DFT results

At the r2SCAN level, tetragonal Ba2Ag3InGa4 (P-4m2) shows a Ba-5d N(EF) per eV per Ba atom of 0.62, an Ag-4d N(EF) per eV per Ag atom of 0.074, an In-5s N(EF) per eV per In atom of 0.018, an In-5p N(EF) per eV per In atom of 0.26, a Ga-4s N(EF) per eV per Ga atom of 0.047 and a Ga-4p N(EF) per eV per Ga atom of 0.67. According to r2SCAN, tetragonal Ti2RuCu (P4/mmm) has a Ti-3d N(EF) per eV per Ti atom of 1.40, a Ru-4d N(EF) per eV per Ru atom of 0.19 and a Cu-3d N(EF) per eV per Cu atom of 0.31. According to r2SCAN, tetragonal YMgPd6 (P4/mmm) has an Y-4d N(EF) per eV per Y atom of 0.62 and a Pd-4d N(EF) per eV per Pd atom of 0.79. At the r2SCAN level, Ni4Cu2Zn (C2/m) shows a Ni-3d N(EF) per eV per Ni atom of 1.00, a Cu-3d N(EF) per eV per Cu atom of 0.15 and a Zn-3d N(EF) per eV per Zn atom of 0.012. At the r2SCAN level, orthorhombic Hf5Ru6Ga (Immm) shows a Hf-5d N(EF) per eV per Hf atom of 0.13, a Ru-4d N(EF) per eV per Ru atom of 0.15, a Ga-4s N(EF) per eV per Ga atom of 0.031 and a Ga-4p N(EF) per eV per Ga atom of 0.20. At the r2SCAN level, tetragonal SrRhZn2Ga (P4/mmm) shows a Sr-4d N(EF) per eV per Sr atom of 0.63, a Rh-4d N(EF) per eV per Rh atom of 0.44, a Zn-3d N(EF) per eV per Zn atom of 0.004, a Ga-4s N(EF) per eV per Ga atom of 0.013 and a Ga-4p N(EF) per eV per Ga atom of 0.36. At the r2SCAN level, tetragonal MoMn3Pt12 (P4/mmm) shows a Mo-4d N(EF) per eV per Mo atom of 1.23, a Mn-3d N(EF) per eV per Mn atom of 0.19 and a Pt-5d N(EF) per eV per Pt atom of 0.74. According to r2SCAN, orthorhombic La2AlSn (Amm2) has a La-5d N(EF) per eV per La atom of 0.70, a La-4f N(EF) per eV per La atom of 0.047, an Al-3p N(EF) per eV per Al atom of 0.21, a Sn-5s N(EF) per eV per Sn atom of 0.008 and a Sn-5p N(EF) per eV per Sn atom of 0.11. According to r2SCAN, tetragonal BaPt2Sn2 (P4/nmm) has a Ba-5d N(EF) per eV per Ba atom of 0.49, a Pt-5d N(EF) per eV per Pt atom of 0.27, a Sn-5s N(EF) per eV per Sn atom of 0.044 and a Sn-5p N(EF) per eV per Sn atom of 0.52. At the r2SCAN level, tetragonal Y2MgSnN (P4/mmm) shows an Y-4d N(EF) per eV per Y atom of 0.68, a Sn-5s N(EF) per eV per Sn atom of 0.020, a Sn-5p N(EF) per eV per Sn atom of 0.13 and a N-2p N(EF) per eV per N atom of 0.093. According to r2SCAN, hexagonal AgAuAl (P-6m2) has an Ag-4d N(EF) per eV per Ag atom of 0.071, an Au-5d N(EF) per eV per Au atom of 0.10 and an Al-3p N(EF) per eV per Al atom of 0.38. At the r2SCAN+rVV10 level, monoclinic Rb3Pb2CeSe6 (C2/m) shows a Pb-6s N(EF) per eV per Pb atom of 0.54, a Pb-6p N(EF) per eV per Pb atom of 0.020, a Ce-5d N(EF) per eV per Ce atom of 0.19, a Ce-4f N(EF) per eV per Ce atom of 0.89 and a Se-4p N(EF) per eV per Se atom of 0.73. At the r2SCAN level, orthorhombic Pd3PtB (Imma) shows a Pd-4d N(EF) per eV per Pd atom of 0.28, a Pt-5d N(EF) per eV per Pt atom of 0.23 and a B-2p N(EF) per eV per B atom of 0.16. At the r2SCAN+rVV10 level, rhombohedral Sn2BiSb (R-3m) shows a Sn-5s N(EF) per eV per Sn atom of 0.10, a Sn-5p N(EF) per eV per Sn atom of 0.28, a Bi-6s N(EF) per eV per Bi atom of 0.026, a Bi-6p N(EF) per eV per Bi atom of 0.49, a Sb-5s N(EF) per eV per Sb atom of 0.036 and a Sb-5p N(EF) per eV per Sb atom of 0.37. According to r2SCAN, ZnIn3Ga3Ge2 (P-62m) has a Zn-3d N(EF) per eV per Zn atom of 0.011, an In-5s N(EF) per eV per In atom of 0.15, an In-5p N(EF) per eV per In atom of 0.23, a Ga-4s N(EF) per eV per Ga atom of 0.13, a Ga-4p N(EF) per eV per Ga atom of 0.26 and a Ge-4s N(EF) per eV per Ge atom of 0.061. At the r2SCAN level, Ca4AgAu3 (Pmm2) shows a Ca-3d N(EF) per eV per Ca atom of 0.56, an Ag-4d N(EF) per eV per Ag atom of 0.031 and an Au-5d N(EF) per eV per Au atom of 0.043. According to r2SCAN, SrPdSn2Si (I4mm) has a Sr-4d N(EF) per eV per Sr atom of 0.19, a Pd-4d N(EF) per eV per Pd atom of 0.16, a Sn-5s N(EF) per eV per Sn atom of 0.052, a Sn-5p N(EF) per eV per Sn atom of 0.30 and a Si-3p N(EF) per eV per Si atom of 0.36. According to r2SCAN, tetragonal Y2AgAu2 (P4/mbm) has an Y-4d N(EF) per eV per Y atom of 1.09, an Ag-4d N(EF) per eV per Ag atom of 0.038 and an Au-5d N(EF) per eV per Au atom of 0.063. At the r2SCAN level, triclinic Ba4GaSn (P-1) shows a Ba-5d N(EF) per eV per Ba atom of 0.31, a Ga-4s N(EF) per eV per Ga atom of 0.008, a Ga-4p N(EF) per eV per Ga atom of 0.36, a Sn-5s N(EF) per eV per Sn atom of 0.010 and a Sn-5p N(EF) per eV per Sn atom of 0.14. At the r2SCAN+rVV10 level, trigonal Cs3Ag2BaBr9 (P-3m1) shows an Ag-4d N(EF) per eV per Ag atom of 0.64, a Ba-5d N(EF) per eV per Ba atom of 0.097 and a Br-4p N(EF) per eV per Br atom of 0.34. At the r2SCAN level, monoclinic Y6C2S (C2/m) shows an Y-4d N(EF) per eV per Y atom of 0.72, a C-2p N(EF) per eV per C atom of 0.070 and a S-3p N(EF) per eV per S atom of 0.034. At the r2SCAN level, tetragonal BaSrAu2 (P4/mmm) shows a Ba-5d N(EF) per eV per Ba atom of 0.98, a Sr-4d N(EF) per eV per Sr atom of 0.73 and an Au-5d N(EF) per eV per Au atom of 0.048. According to r2SCAN, Nb2CoB2 (P4/mbm) has a Nb-4d N(EF) per eV per Nb atom of 0.51, a Co-3d N(EF) per eV per Co atom of 0.27 and a B-2p N(EF) per eV per B atom of 0.088. According to r2SCAN, hexagonal LaYMg6 (P-6m2) has a La-5d N(EF) per eV per La atom of 2.31, a La-4f N(EF) per eV per La atom of 0.079 and an Y-4d N(EF) per eV per Y atom of 2.00.